First-principles data

## zinc-blende GeSi (space group F-43m), Sb on Ge's site, ordered model, charge +1
r2SCAN meta-GGA results
shortest Sb–Si distance around Sb (×4): 2.57 Å
Sb–Si bond-stretching force constant (4 nearest Si neighbours): 6.8 eV/Å²